## NiTiB₆N₆F₆ [P312, #149]
r²SCAN+rVV10 results
volumetric mass density: 3.04 g/cm3
formation energy with respect to competing phases: 40 meV per atom
cohesive energy: 6.16 eV atom⁻¹

## NiOs2O6 [P42/mnm]
r2SCAN results
volumetric mass density: 9.45 g/cm3
formation energy with respect to competing phases: -36 meV per atom
cohesive energy: 5.38 eV atom⁻¹

## CeV3O9 [P-1]
r2SCAN results
volumetric mass density: 4.33 g/cm3
formation energy with respect to competing phases: 53 meV per atom
cohesive energy: 6.13 eV atom⁻¹

## CoO2H [Pbcn]
r²SCAN+rVV10 results
volumetric mass density: 5.68 g/cm3
formation energy with respect to competing phases: 21 meV per atom
cohesive energy: 4.54 eV atom⁻¹
measured: CoO2H (R-3m): density = 4.72 g/cm³

## BaCr2SnS5 [I4/mmm]
r2SCAN results
volumetric mass density: 3.57 g/cm3
formation energy with respect to competing phases: 236 meV per atom
cohesive energy: 4.03 eV atom⁻¹
density of states at the Fermi energy: 0.12 per eV per atom

## Sc₃RhB₂ [Pmmm, #47]
r2SCAN results
volumetric mass density: 4.93 g/cm3
formation energy with respect to competing phases: 77 meV per atom
cohesive energy: 5.73 eV atom⁻¹
density of states at the Fermi energy: 0.41 per eV per atom

## NaCuMnSe2 [P3m1]
r2SCAN results
volumetric mass density: 4.79 g/cm3
formation energy with respect to competing phases: 12 meV per atom
cohesive energy: 3.50 eV atom⁻¹

## MoFe₃Al₆Si₂ [C222, #21], ISPIN = 1
r2SCAN results
volumetric mass density: 5.22 g/cm3
cohesive energy: 4.44 eV atom⁻¹

## CsBO2 [I4/mcm]
r2SCAN results
volumetric mass density: 3.51 g/cm3
formation energy with respect to competing phases: 147 meV per atom
cohesive energy: 5.42 eV atom⁻¹
measured: CsBO2 (cubic): density = 3.7 g/cm³ (approximate)

## CrMoF7 [P-1]
r²SCAN+U results
volumetric mass density: 3.97 g/cm3
formation energy with respect to competing phases: 7 meV per atom

## Bi₄O₂(SO₄)S₃ [P-1, #2]
r²SCAN+rVV10 results
volumetric mass density: 7.07 g/cm3
formation energy with respect to competing phases: 33 meV per atom
cohesive energy: 3.95 eV atom⁻¹

## Y₂TiSnO₆ [P2₁/m, #11]
r²SCAN+rVV10 results
volumetric mass density: 5.19 g/cm3
formation energy with respect to competing phases: 37 meV per atom

## ScSnSbS5 [P21/m]
r²SCAN+rVV10 results
volumetric mass density: 3.59 g/cm3
formation energy with respect to competing phases: 58 meV per atom
cohesive energy: 4.16 eV atom⁻¹

## FeGa₂Sn [I-4, #82]
r2SCAN results
volumetric mass density: 6.68 g/cm3
formation energy with respect to competing phases: 82 meV per atom
cohesive energy: 3.40 eV atom⁻¹
density of states at the Fermi energy: 0.30 per eV per atom

## SiP2O7 [C2/c]
r2SCAN results
volumetric mass density: 3.45 g/cm3
formation energy with respect to competing phases: 37 meV per atom
cohesive energy: 5.60 eV atom⁻¹
measured: SiP2O7 (AIII, monoclinic, P21/c): density = 3.046 g/cm³ (single crystal, X-ray density, X-ray diffraction)

## Hf₆Zr₂C [P2₁/m, #11]
r2SCAN results
volumetric mass density: 11.33 g/cm3
formation energy with respect to competing phases: 27 meV per atom
cohesive energy: 6.59 eV atom⁻¹
density of states at the Fermi energy: 0.58 per eV per atom